DFT results

Formula	Space group	System	Functional	Remark	⟨v<sub>F</sub>⟩ [10⁵ m/s]
titanium (Ti)	P6/mmm, No. 191	-1.2% uniaxial strain along [1-100]	vdW-DF-cx	-	2.251
hafnium monosilicide (HfSi)	Cmcm, No. 63	-	LDA	doubtful	5.377
platinum diantimonide (PtSb<sub>2</sub>)	Fm-3m, No. 225	-	BEEF-vdW	doubtful	7.172
WTi	Fd-3m, No. 227	-	LDA	doubtful	4.245
ordered HfZn<sub>0.5</sub>Cd<sub>0.5</sub>	P4/mmm, No. 123	-	rev-vdW-DF2	-	3.729
AgGa<sub>3</sub>	P4/mmm, No. 123	-	WC	doubtful	10.12
MgZr2Ti	P4/mmm	-	r2SCAN	doubtful	2.645
IrC	P6<sub>3</sub>/mmc, No. 194	on the lattice of IrB	PBEsol	doubtful	3.315
Sc<sub>2</sub>ZrZn	P4/mmm, No. 123	-	mBEEF	doubtful	2.335
AuCu	Pm-3m, No. 221	-	LAK	doubtful	10.85
ZrPb	Cmcm, No. 63	-	WC	doubtful	3.132
Nb<sub>2</sub>CrMn	Fm-3m, No. 225	-	PBEsol	doubtful	3.982
HfMg	P4/nmm	on the lattice of HfCd	r2SCAN+SOC	doubtful	4.151
ordered W<sub>0.5</sub>Mo<sub>0.5</sub>Pt	P4/mmm, No. 123	on the lattice of WMoRh2	r2SCAN	doubtful	3.848
MgLa<sub>2</sub>Y	I-4m2, No. 119	-	HISS	-	2.737
TaPdGe	P-6m2, No. 187	-	SCAN+rVV10	doubtful	3.316
V<sub>2</sub>WRh	P4/mmm, No. 123	-	r2SCAN	doubtful	2.479
Ta2WTi	Fm-3m	on the lattice of Ta2WRu	LDA	doubtful	5.218
NiAs-type scandium monotelluride	-	-	TPSS	doubtful	2.944
BaSrPdZn	R3m, No. 160	on the lattice of BaSrPdAl	r2SCAN	doubtful	3.311
Ni<sub>2</sub>AgIn	P4/mmm, No. 123	-	PBEsol	doubtful	4.324
HfGe	P6<sub>3</sub>/mmc, No. 194	started as wurtzite	r2SCAN	doubtful	4.877
AuCu2Ag	Pmmm	-	optB88-vdW	-	10.46
YGa	Cmcm, No. 63	-	PBEsol	doubtful	2.679
Pt<sub>3</sub>Rh	Pm-3m, No. 221	-	PBEsol	doubtful	3.204
TiPtAuLi	I-4m2	on the lattice of TiPtAuCu	MS2	-	2.930
selenium (Se)	C2/m, No. 12	at 4 GPa	r2SCAN+D3(BJ)	doubtful	5.725
HfAuZnIn	F-43m, No. 216	-	LDA	doubtful	4.639
MgTiPdIn	P4mm, No. 99	-	PBEsol	doubtful	2.760
LuLaC<sub>2</sub>	R-3m, No. 166	-	LDA	doubtful	2.839
ordered Ta<sub>0.5</sub>Nb<sub>0.5</sub>Au	P4/mmm, No. 123	on the lattice of TaNbPd2	LDA	doubtful	4.449
PtAg<sub>3</sub>	Pm-3m, No. 221	at 4 GPa	SCAN	-	9.168